- AlGaIn2S6 in P-6m2: LAK (remark: doubtful) directional harmonic mean hole mass ⟨1/m_h*⟩⁻¹ 1.137 m_e
- Hf2PbSrO6 in I-42m: PBE (remark: doubtful) directional harmonic mean hole mass ⟨1/m_h*⟩⁻¹ 1.475 m_e
- CuAlCl4 in P2/m, -2.4% uniaxial strain along [100]: PBE+D3(BJ) (remark: doubtful) directional harmonic mean hole mass ⟨1/m_h*⟩⁻¹ 4.445 m_e
- quartz (silicon dioxide) in P3221: GLLB-SC (remark: doubtful) directional harmonic mean hole mass ⟨1/m_h*⟩⁻¹ 3.986 m_e